First-principles data

monoclinic Na2Nd2PtO6 (C2, monoclinic) by DFT-HSE06 (remark: 4f levels left out) => calculated least direct gap 3.83 eV, calculated band gap with spin-orbit coupling 3.82 eV
rhombohedral K2TiSi3O9 (R3, rhombohedral) by DFT-HSE06 => calculated least direct gap 5.39 eV